Simulation summary

At the vdW-DF3-opt2 level, a tetragonal intermetallic NbPd₄(100) slab [No. 87] (film thickness 9.4 Å) shows a work function of 4.77 eV.

At the DFT-LDA level, the (100) surface of monoclinic palladium gold tin antimonide (PdAuSn₆Sb₂) [No. 5] (film thickness 11.6 Å) (remark: doubtful: the cells may differ in a second way, such as a distortion that only some of them made, so their differences needn't come from the stated change) shows a work function of 4.42 eV.

At the HSE12s level, a hexagonal intermetallic Hf₃RhCo₂Al₃(101̄0) slab [No. 189] (film thickness 11.9 Å) shows a work function of 4.02 eV.

At the HSEsol level, the (100) surface of tetragonal magnesium molybdenum silicide (MgMo₂Si₂) [No. 127] (film thickness 9.9 Å) shows a work function of 4.24 eV.

According to r2SCAN meta-GGA, a (110)-oriented film of intermetallic CuAl₅ (around 9 Å thick, {111} surface in the parent cubic setting, substitutional Mg on the outermost Al sites) has a work function of 3.77 eV.

At the r2SCAN meta-GGA level, the (100) surface of tetragonal lanthanum copper rhodium germanide (LaCuRhGe₂) [No. 119] (film thickness 8.4 Å) shows a work function of 3.75 eV.

According to DFT (PBEsol), a (100)-oriented film of intermetallic MgAgCu₂ (approximately 10 Å in thickness, {110}-oriented in the parent tetragonal frame, gold in place of the outermost silver) has a work function of 4.12 eV.

According to DFT-LDA, a (110)-oriented film of intermetallic MgNi₂Ga (thickness ≈ 8 Å) has a work function of 4.17 eV.